DFT results

compound & space group & theory & result \\
\hline
IrGaSr3O7 & Cm & r2SCAN & mean Bader charge (Sr) 1.61 e; mean Bader charge (Ga) 1.96 e; mean Bader charge (Ir) 2.04 e; mean Bader charge (O) -1.26 e \\
K2GdP2S7 & C2 & r2SCAN+rVV10 & nearest neighbours (P–S) 1.99 Å; nearest neighbours (Gd–S) 2.83 Å; nearest neighbours (K–S) 3.16 Å \\